DFT results

orthorhombic SrCaRhCu [Amm2]
functional: DFT (r2SCAN)
states at the Fermi level per eV per atom of its element (Sr 4d): 0.32
states at the Fermi level per eV per atom of its element (Ca 3d): 0.20
states at the Fermi level per eV per atom of its element (Rh 4d): 0.39
states at the Fermi level per eV per atom of its element (Cu 3d): 0.094

hexagonal YPt3Zn2 [P6_3/mmc]
functional: DFT (r2SCAN)
width of hyperbolic range: 0.00 eV
mean interband ε2 from 800 to 2500 nm: 43

Be2Si2As3P [C2]
functional: DFT (r2SCAN)
band centre from the valence band top (filled shells, P 3p): -3.57 eV

orthorhombic CaCe3P4 [Cmmm]
functional: DFT (r2SCAN)
states at the Fermi level per eV per atom of its element (Ca 3d): 0.048
states at the Fermi level per eV per atom of its element (Ce 5d): 0.11
states at the Fermi level per eV per atom of its element (Ce 4f): 3.82
states at the Fermi level per eV per atom of its element (P 3p): 0.023

triclinic C22H8F14N2O4 [P-1]
functional: r2SCAN+rVV10
distance to the next valence band: 0.06 eV

orthorhombic LaZn2Sn2 [Cmcm]
functional: DFT (r2SCAN)
mean Bader charge (La): 1.35 e
mean Bader charge (Zn): -0.10 e
mean Bader charge (Sn): -0.57 e

CaCdSiO4 [Pnma]
functional: r2SCAN + SOC
valence spin splitting: 0.00 meV
valence spin splitting coefficient α: 0.00 eV Å
conduction spin splitting: 0.00 meV
conduction spin splitting coefficient α: 0.00 eV Å

tetragonal HfMn4Ni15 [P4/mmm]
functional: DFT (r2SCAN)
states at the Fermi level per eV per atom of its element (Hf 5d): 0.21
states at the Fermi level per eV per atom of its element (Mn 3d): 0.16
states at the Fermi level per eV per atom of its element (Ni 3d): 0.40

tetragonal Cu2FeBr4 [I-42m]
functional: hybrid DFT (HSE06)
sizes of the largest moments within atomic spheres (Fe): 3.52 μB

tetragonal BaPtSn3 [I4mm]
functional: DFT (r2SCAN)
interband ε2 (0.5 eV): 47
interband ε2 (0.75 eV): 32
interband ε2 (1 eV): 33
interband ε2 (1.25 eV): 18
interband ε2 (1.5 eV): 19
interband ε2 (2 eV): 22

monoclinic Sr4GaNbO8 [P2_1/c]
functional: DFT (r2SCAN)
nearest neighbours (Ga–O): 1.82 Å
nearest neighbours (Nb–O): 1.90 Å
nearest neighbours (Sr–O): 2.39 Å

monoclinic Y2Ta4In3C3 [C2/c]
functional: DFT (r2SCAN)
states at Fermi level with spin-orbit coupling: 0.40 per eV per atom